Sr$_3$CoC$_3$PN$_2$ (Pm, No. 6) | DFT-HSE06 | mass density 3.605 g/cm3 | mean nearest-neighbor separation 1.800 angstrom | a-axis lattice constant 8.792 angstrom | cell parameter along the b axis 5.553 angstrom | unit-cell parameter c 8.950 angstrom | conventional unit-cell parameter β 118.5 deg
Cd$_2$ZnS$_3$ (Cm, No. 8) | DFT-r2SCAN | mass density 4.588 g/cm3 | mean nearest-neighbor separation 2.406 angstrom | mean nearest-neighbour (NN) distance of zinc for a coordination number of 4 2.352 angstrom
Li2TlAsSe4 (I-42m) | DFT-PBEsol | mass density 5.203 g/cm3 | mean nearest-neighbor separation 2.518 angstrom | a-axis lattice constant 6.919 angstrom | unit-cell parameter c 8.120 angstrom | average Se nearest-neighbor distance 2.348 angstrom
WHf$_2$S$_6$ (P$\bar{3}$1m, No. 162) | DFT-PBEsol | mass density 6.846 g/cm3 | mean nearest-neighbor separation 2.414 angstrom | a-axis lattice constant 6.160 angstrom | unit-cell parameter c 5.411 angstrom | mean nearest-neighbour (NN) distance of hafnium for a coordination number of 6 2.515 angstrom
W$_2$Co$_3$Cu$_3$ (R32, No. 155) | DFT-r2SCAN | mass density 12.64 g/cm3 | mean nearest-neighbor separation 2.375 angstrom | a-axis lattice constant 6.781 angstrom | unit-cell parameter c 7.278 angstrom | mean nearest-neighbour (NN) distance of copper for a coordination number of 14 2.675 angstrom
Y$_3$Cu$_4$Ga$_4$ (Immm, No. 71) | DFT-r2SCAN | mass density 6.754 g/cm3 | mean nearest-neighbor separation 2.637 angstrom | a-axis lattice constant 4.142 angstrom | cell parameter along the b axis 6.752 angstrom | unit-cell parameter c 14.06 angstrom | mean nearest-neighbour (NN) distance of copper for a coordination number of 6 2.658 angstrom
Nb$_2$CN (Imm2, No. 44) | DFT-r2SCAN | mass density 7.869 g/cm3 | mean nearest-neighbor separation 2.228 angstrom | a-axis lattice constant 3.003 angstrom | cell parameter along the b axis 5.721 angstrom | unit-cell parameter c 5.203 angstrom | mean nearest-neighbour (NN) distance of nitrogen for a coordination number of 6 2.249 angstrom
Al4PAs2Sb (I-4) | DFT-HSE06 | mass density 3.599 g/cm3 | mean nearest-neighbor separation 2.446 angstrom | a-axis lattice constant 5.746 angstrom | unit-cell parameter c 11.47 angstrom | mean nearest-neighbour (NN) distance of aluminum for a coordination number of 4 2.489 angstrom
Sr$_2$MnBiO$_6$ (C2/m, No. 12) | DFT-r2SCAN | mass density 6.740 g/cm3 | mean nearest-neighbor separation 2.073 angstrom | a-axis lattice constant 9.841 angstrom | cell parameter along the b axis 5.686 angstrom | unit-cell parameter c 5.769 angstrom | conventional unit-cell parameter β 125.2 deg
Li2Ta5NbO16 (Pc) | DFT-r2SCAN | mass density 7.666 g/cm3 | mean nearest-neighbor separation 1.909 angstrom | a-axis lattice constant 7.492 angstrom | cell parameter along the b axis 5.041 angstrom | unit-cell parameter c 15.24 angstrom | conventional unit-cell parameter β 107.4 deg
CdZnPb$_2$As$_4$ (I$\bar{4}$, No. 82) | DFT-r2SCAN | mass density 6.537 g/cm3 | mean nearest-neighbor separation 2.560 angstrom | a-axis lattice constant 6.077 angstrom | unit-cell parameter c 12.27 angstrom | mean nearest-neighbour (NN) distance of lead for a coordination number of 4 2.725 angstrom
Cu$_2$ZnSnSeSTe$_2$ (Cm, No. 8) | DFT-r2SCAN | mass density 5.641 g/cm3 | mean nearest-neighbor separation 2.421 angstrom | mean nearest-neighbour (NN) distance of selenium for a coordination number of 4 2.520 angstrom | mean nearest-neighbour (NN) distance of sulfur for a coordination number of 4 2.369 angstrom
NiCu$_2$Sb$_4$ (C2/m, No. 12) | DFT-PBEsol (remark: doubtful: the cells may differ in a second way, such as a distortion that only some of them made, so their differences needn't come from the stated change) | mass density 8.159 g/cm3 | mean nearest-neighbor separation 2.602 angstrom | mean nearest-neighbour (NN) distance of antimony for a coordination number of 6 2.767 angstrom
MoReS$_9$TeW$_3$ (Cm, monoclinic) | r2SCAN+D3(BJ) | mass density 7.325 g/cm3 | mean nearest-neighbor separation 2.414 angstrom | a-axis lattice constant 18.05 angstrom | cell parameter along the b axis 3.235 angstrom | unit-cell parameter c 9.734 angstrom | conventional unit-cell parameter β 94.25 deg
Sc$_6$GeTe$_5$ (C2/m, No. 12) | DFT-r2SCAN | mass density 5.444 g/cm3 | mean nearest-neighbor separation 2.773 angstrom | a-axis lattice constant 7.155 angstrom | cell parameter along the b axis 12.40 angstrom | unit-cell parameter c 7.151 angstrom | conventional unit-cell parameter β 109.5 deg
Ta$_3$Mo$_3$Si$_8$ (Amm2, No. 38) | DFT-r2SCAN | mass density 8.693 g/cm3 | mean nearest-neighbor separation 2.629 angstrom | a-axis lattice constant 4.589 angstrom | cell parameter along the b axis 4.588 angstrom | unit-cell parameter c 19.15 angstrom | mean nearest-neighbour (NN) distance of molybdenum for a coordination number of 10 2.710 angstrom